Calculated properties

crystal & symmetry & system & method & remark & result \\
\hline
Zr$_{2}$SnPtS$_{8}$ & No. 164 & Pt-site vanadium, site fraction 1/4 & r2SCAN+rVV10 & - & substitutional energy -0.7 eV \\
Ca2Ni3GaSi4 & C222 & Ag substituting for Ni (4-fold site), 1 in 9 & PBEsol & doubtful: it relaxed to a cell whose proportions differ from the given one's by over 8% & electronic DOS in a window of about ±0.4 eV centered on the Fermi energy 0.362 states/eV per atom \\